First-principles data

At the r2SCAN+rVV10 level, triclinic C₁₂H₁₄N₂O₂S₂ [P-1] shows an electron DOS mass mde of 12 m_e, an effective density of states at the conduction band edge at 300 K of 1e+21 per cm³, an energy offset of the second conduction band from the first of 0.00 eV, an effective mass of a hole (m*h) of 6.9 m_e, a density-of-states mass md* for holes of 8.1 m_e and a hole effective density of states (Nv) at 300 K of 5.8e+20 per cm³.
According to r²SCAN, tetragonal Ti₂VGa [P4/mmm] has a 4p orbital population per Ga atom (occupied states) of 2.6 and an occupied Ga 4p band center relative to the Fermi level of -2.77 eV.
At the r²SCAN level, hexagonal ZrP [P63/mmc] shows a CIELAB lightness of 76, an a* (CIELAB colour) of 0.00, a colour coordinate b* of 10 and a C*ab of 10.
At the r2SCAN+rVV10 level, monoclinic Tl₂Cu₂ThSe₄ [C2/m] shows a thallium electric field gradient (Vzz) of -3.49 ×10²¹ V/m², a ηQ(Tl) of 0.49, a copper electric field gradient (Vzz) of 1.15 ×10²¹ V/m², a ηQ(Cu) of 0.30, a size of the Cu NMR quadrupolar coupling CQ of 6.13 MHz and a highest zero-field quadrupole resonance frequency of the Cu nuclei of 3.11 MHz.
At the r²SCAN level, CsAgO2 [Cmcm] shows a heat of formation of -0.8 eV per atom.
At the r2SCAN+U level, tetragonal K₃NiF₆ [I4/m] shows a heat of formation of -2.6 eV per atom.
According to r²SCAN, SrNi2P2 [I4/mmm] has a product of resistivity and electron mean free path along the least favourable axis of 26.5 ×10⁻¹⁶ Ω m².
At the r²SCAN level, trigonal CsY(SeO₄)₂ [P-3] shows an average atomic basin volume of cesium from Bader analysis of 37.5 Å³, an average atomic basin volume of yttrium from Bader analysis of 12.6 Å³, an average atomic basin volume of selenium from Bader analysis of 8.5 Å³ and an average atomic basin volume of oxygen from Bader analysis of 18.6 Å³.
According to r²SCAN, rhombohedral Hf₂Co₁₇ [R-3m] has an orbital-resolved DOS at EF for Hf 5d (eV⁻¹ per Hf atom) of 0.55 and an orbital-resolved DOS at EF for Co 3d (eV⁻¹ per Co atom) of 0.62.
At the r²SCAN level, tetragonal Pt₅SnP [P4/mmm] shows a DOS at EF with SOC of 0.37 per eV per atom.
According to r²SCAN, rhombohedral AlCrV₂O₆ [R3] has a mean combined spin moment of each Cr atom and the polarization it induces of 2.81 μ_B.
According to r²SCAN, hexagonal Sc₃Zr [P6₃/mmc] has an average net Bader charge per Sc atom of 0.81 e and an average net Bader charge per Zr atom of -2.43 e.